DFT results

| Crystal | Case | Functional | Remark | ¹⁷O NMR quadrupolar coupling parameter C_Q [MHz] |
|---|---|---|---|---|
| a-InGaZnO4 | O atom (bonded to 1 In and 2 Ga at 1.87 to 2.15 Å), defect-free, quenched sample 1 | HSE06 on r²SCAN geometries | such values missed their lab check; a learned potential made the glass | 5.71 |
| amorphous Ga2O3 | O atom (bonded to 2 Ga; to 3 Ga without the defect; 3.74 Å from the defect) at interstitial H (charge -1; as a hydroxyl; nearest metals Ga at 2.4 Å, Ga at 2.4 Å, Ga at 2.8 Å, Ga at 3.0 Å and Ga at 3.3 Å) | HSE06 on r²SCAN geometries | such values missed their lab check; a learned potential made the glass; metals trap two of the electrons, and in HSE06 such forms are almost never as stable as charge +1; includes a lasting rearrangement of the glass | 5.26 |
| amorphous In-Ga oxide (In:Ga = 1:1) | O atom (bonded to 3 In and 1 Ga at 1.88 to 2.47 Å), defect-free, quenched sample 3 | r²SCAN with semicore states | such values missed their lab check; a learned potential made the glass | 3.95 |
| amorphous oxide with a metal composition of In:Ga:Zn = 1:3:2 | O atom (bonded to 1 In, 1 Ga and 1 Zn; to 1 In, 1 Ga and 2 Zn without the defect; 2.39 Å from the defect) at an O vacancy (charge +2; the missing O was bonded to 2 In, 1 Ga and 1 Zn; nearest metals In at 2.1 Å, Ga at 2.2 Å, Zn at 2.5 Å, Zn at 3.6 Å and In at 3.6 Å) | LAK on r²SCAN geometries | such values missed their lab check; a learned potential made the glass | 4.92 |